DFT results

WC predicts that ZnSn₂PbTe₄ (space group No. 25) (at 1.5 GPa) (remark: doubtful) has a real refractive index (589 nm) of 4.100.

SCAN gives HgPb₃Te₄ (space group No. 123) (at 2 GPa) (remark: doubtful) a real refractive index (589 nm) of 4.315 and a k at 589 nm of 4.454.

LAK gives Pb₆S₂SeTe₃ (space group No. 12) (+1.5% equibiaxial strain in (001)) (remark: doubtful) a real refractive index (589 nm) of 5.863.

HSE06+D3(BJ) predicts that InBiSb2S3Te3 (space group Cm) (Cm order with 100% unlike pairs) (remark: doubtful) has a real refractive index (589 nm) of 4.819.

DFT (PBEsol) gives Mn₃C (space group No. 62) a real refractive index (589 nm) of 3.863 and a real refractive index (193 nm) of 1.525.

DFT (PBEsol) gives Re₅V₃ (space group No. 123) a real refractive index (589 nm) of 4.247 and a real refractive index (193 nm) of 1.056.

r2SCAN meta-GGA gives Bi₃In₅S₃ (space group No. 25) (remark: doubtful) a real refractive index (589 nm) of 3.456.

r2SCAN meta-GGA predicts that Ag₄Ge (space group No. 125) (remark: doubtful: two programs disagree under PBEsol) has a real refractive index (589 nm) of 2.436, a k at 589 nm of 4.209 and a real refractive index (193 nm) of 0.972.

r2SCAN meta-GGA gives PtCo₃Fe₄B₄ (space group No. 38) a real refractive index (589 nm) of 3.459 and a real refractive index (193 nm) of 1.711.

WC gives PbGe₂SSe₂ (space group No. 44) (at 6 GPa) (remark: doubtful) a real refractive index (589 nm) of 5.628.

BEEF-vdW gives Au4TeSe5 (space group I4/m) a real refractive index (589 nm) of 2.048 and a k at 193 nm of 1.190.

DFT (PBEsol) predicts that B2 NiTi (space group Pm-3m) (at 4 GPa) (remark: doubtful: two programs disagree under PBEsol) has a real refractive index (589 nm) of 2.780.